Crystal, Space group, System, Theory, Result
(101) tetragonal barium cobalt arsenide BaCo2As2 surface, #139, 7.4 Å thick layer, PBEsol, mean distance to the nearest neighbour 2.458 Å; distance between the film's outermost nuclei 6.255 Å; shortest distance between two atoms 2.230 Å
orthorhombic chromium tantalum oxide CrTaO4, #65, "-3% (001) epitaxial strain, {001} in tetragonal indexing", PBE, lattice constant a 6.324 Å; lattice constant b 6.441 Å; lattice constant c 3.134 Å